a free pair of neutral manganese and zirconium atoms (pair energy minus the sum of the isolated-atom energies, lowest state found) was studied in scalar-relativistic Hartree-Fock (remark: not checked against measurements), where its interatomic potential at 0.25 Å equals 10251.8 eV, its interatomic potential at 0.3 Å equals 6794.6 eV, its interatomic potential at 0.35 Å equals 4512.3 eV, its interatomic potential at 0.4 Å equals 3130.0 eV, its interatomic potential at 0.45 Å equals 2252.1 eV and its interatomic potential at 0.5 Å equals 1650.1 eV.

ion-pair production in the gas phase (e + MoS2 → MoS⁺ + S⁻ + e) was studied in r²SCAN-D4//ωB97X-D3(BJ) (remark: not checked against measurements), where its thermochemical onset at 0 K equals 10.09 eV.

Within hybrid DFT (HSE06), interstitial O in amorphous In-Ga oxide (In:Ga = 2:1) (at a site where it rests at charge 0 as a peroxide ion, with O bonded to Ga at 2.14 Å, In at 2.24 Å, In at 2.44 Å, and O bonded to Ga at 2.05 Å, In at 2.23 Å, In at 2.40 Å, In at 2.63 Å) (remark: a learned potential made the glass; not checked against measurements, and a related check on crystals missed; the RPA puts such levels lower in energy; one site in one model) is found to have a transition level (0/-2) below Ec of 1.20 eV.

a T-phase (P42/nmc) ZrO2 (112) film with 8 layers of metal ions and vacuum on both sides (indexed using lattice constants 3.6 × 3.6 × 5.2 Å, uncoated, variable-cell relaxation in plane, as-cut area basis) was studied in HSE06 on r²SCAN+rVV10 geometries (remark: not checked against measurements), where its bulk energy of the parent phase with respect to monoclinic P21/c bulk equals 95.3 meV per cation.